Computed values

crystal	space group	functional	remark	result
Mg4SnS4Te	R3m	DFT (PBEsol)	-	bulk modulus 67 GPa
MoCuPt	I4mm, no. 107	rSCAN	doubtful: it includes the strain energy of another functional's geometry	energy of formation -0.09 eV per atom